{"formula": "In₉GaSn₂ intermetallic", "sg": "P4/mmm, #123", "case": "In_Sn⁰, 24-site supercell", "xc": "DFT-r2SCAN", "mean outward displacement of first-shell atoms from the defect site [Å]": 0.011, "maximum host-atom displacement [Å]": 0.031}
{"formula": "AgAsFeO₄", "sg": "I4̄, #82", "xc": "optB86b-vdW", "DOS near EF (about ±0.4 eV) [states/eV per atom]": 0.235, "near-EF spin polarization [%]": -95.03, "maximum site-projected spin moment [Bohr magnetons]": 3.532}
{"formula": "Sr2CaPt4Ga3", "sg": "C222", "case": "Au substituting for Pt (site 3 of 3), 1 in 12", "xc": "DFT-PBEsol", "substitutional energy [eV]": 0.36}
{"formula": "TiNb₂Cu intermetallic", "sg": "P4mm, #99", "case": "Ti-site vanadium, 1 out of 8", "xc": "DFT-HSE06", "DOS near EF (about ±0.4 eV) [states/eV per atom]": 0.741}
{"formula": "Ta3Mn", "sg": "P4/mmm", "case": "(110) surface, 6.6 Å film", "xc": "DFT-PBEsol", "surface formation energy [J/m2]": 2.95}
{"formula": "MoMnFeGa", "sg": "F-43m", "xc": "MACE-MPA-0 (machine-learned potential)", "frequency of the lowest Γ-point optical mode (negative values denote imaginary frequencies) [cm⁻¹]": 180.1}
{"formula": "Mg4NiRhCo2Sb4", "sg": "I222", "xc": "PBEsol+DMFT", "largest long-lived d-shell local moment in the paramagnetic state [Bohr magnetons]": 0.627, "max. d-shell μ_inst [Bohr magnetons]": 1.436, "m*/m_band": 1.897}
{"formula": "Re₃PtFe₄ intermetallic", "sg": "Fmm2, #42", "xc": "DFT-PBEsol", "ΔHf [eV per atom]": -0.07}
{"formula": "ScVO3", "sg": "R-3", "case": "(0001) surface, 9.3 Å film", "xc": "PBEsol+SOC", "remark": "doubtful: it includes the strain energy of another functional's geometry", "surface formation energy [J/m2]": 1.10}
{"formula": "GeSi", "sg": "Pmm2, #25", "xc": "DFT-r2SCAN", "length of lattice vector a [Å]": 3.925, "unit-cell edge length b [Å]": 15.70, "c-axis lattice parameter [Å]": 5.546}
{"formula": "Ti₄AuGa₃ intermetallic", "sg": "P4/mmm, #123", "case": "Ge_Ga (site 2 of 2), 1 out of 12", "xc": "DFT-r2SCAN", "substitutional energy [eV]": 0.04}
{"formula": "In4AlAs3Sb2", "sg": "R3m", "case": "(11-20) surface, 8.7 Å film", "xc": "optPBE-vdW", "remark": "doubtful: it includes the strain energy of another functional's geometry", "surface formation energy [J/m2]": 0.45}
{"formula": "Ba₃In₂Bi₄ intermetallic", "case": "(010) surface slab, approximately 7 Å thick, indexed in the ordered unit cell, with Tl on the outermost In sites", "xc": "DFT-r2SCAN", "workfunction [eV]": 3.40}
{"formula": "beryllium zinc sulfide BeZnS₂", "sg": "Pmc2₁, #26", "case": "(010) surface plane, d_slab = 18.8 Å", "xc": "DFT-HSE06", "surface formation energy [J/m2]": 0.53}
{"formula": "cesium bromide CsBr₃", "sg": "R3̄m, #166", "case": "S_Br (2-fold site), 1 out of 24", "xc": "DFT-HSE06", "total spin magnetic moment of the cell [Bohr magnetons]": 1, "maximum site-projected spin moment [Bohr magnetons]": 0.479}
{"formula": "niobium molybdenum aluminum carbide Nb₃MoAl₂C₂", "sg": "P3m1, #156", "xc": "DFT-r2SCAN", "ΔHf [eV per atom]": -0.52}
{"formula": "magnesium cadmium zinc selenide Mg₂CdZn₂Se₅", "sg": "Imm2, #44", "case": "(100) surface plane, d_slab = 6.2 Å", "xc": "DFT-HSE06", "calculated lowest direct bandgap [eV]": 3.027}
{"formula": "zirconium scandium silicide Zr₅Sc₃Si", "sg": "Fmm2, #42", "xc": "DFT-HSE06", "ΔHf [eV per atom]": -0.11}
{"formula": "MoSe₃Te₅W₃", "sg": "Cm, #8", "case": "Nb_W (site 2 of 3), 1 out of 6", "xc": "DFT-PBEsol", "calculated widest DOS gap near the Fermi level EF [eV]": 0.521, "calculated highest occupied to lowest unoccupied eigenvalue gap [eV]": 0.000}
{"formula": "AsNaNiO₄", "sg": "R3̄, #148", "case": "H_O (3-fold site), 1 out of 24", "xc": "DFT-PBEsol", "remark": "doubtful", "calculated widest DOS gap near the Fermi level EF [eV]": 0.321}
{"formula": "SrZn₂InGa intermetallic", "sg": "I4mm, #107", "xc": "DFT-HSE06", "DOS near EF (about ±0.2 eV) [states/eV per atom]": 0.290}
{"formula": "Cr2As", "sg": "P4/nmm", "case": "(001) surface, 6.2 Å film", "xc": "DFT-r2SCAN", "net spin moment [μB per atom]": 1.82}
{"formula": "magnesium scandium oxide Mg₂Sc₆O", "sg": "Fm3̄m, #225", "case": "(111) surface plane, d_slab = 20.8 Å", "xc": "MVS", "calculated energy band gap [eV]": 0.00}
{"formula": "(001) AsNaS₂ surface", "sg": "C2/c, #15", "case": "d_slab = 11.0 Å", "xc": "HSE12", "ionization potential (IP) [eV]": 5.76}